DFT results

Compound	Space group	System	Functional	Remark	Highest-frequency Γ mode without LO–TO splitting [1/cm]
famatinite Ga3InAs4	-	P = 3 GPa	HSE06 hybrid DFT	without LO-TO splitting	284
CsInMo2O8	P-3m1	on the lattice of RbInMo2O8	HSE06 hybrid DFT	without LO-TO splitting	1022
AlPtHf	P63/mmc	-	HISS	without LO-TO splitting	373
SnGe4	R3m	P = 3 GPa	r2SCAN meta-GGA	without LO-TO splitting	295